BaZn<sub>2</sub>SnGe in #107; DFT-r2SCAN; DOS at the Fermi level: 0.18 per eV per atom
La<sub>2</sub>CoZnC in #123; DFT-r2SCAN; magnitude of e²qQ/h at the Co site: 111 MHz; highest nuclear quadrupole resonance frequency of cobalt: 23.7 MHz; V<sub>zz</sub>(Zn): -0.74 ×10²¹ V/m²; η<sub>Q</sub>(Zn): 0.15; magnitude of e²qQ/h at the Zn site: 2.17 MHz; highest nuclear quadrupole resonance frequency of zinc: 0.649 MHz
C<sub>13</sub>H<sub>14</sub>O<sub>3</sub> in #2; r²SCAN+rVV10 shifted to the HSE06 gap; refractive index n (λ → ∞): 1.73; high-frequency relative permittivity: 2.99; real part of the complex refractive index at 589 nm: 1.77; long-wavelength birefringence: 0.239; birefringence (λ = 589 nm): 0.268; ν<sub>d</sub>: 24
Ni<sub>3</sub>CoSe<sub>4</sub> in #215; DFT-r2SCAN; ΔH<sub>f</sub>: -0.29 eV/atom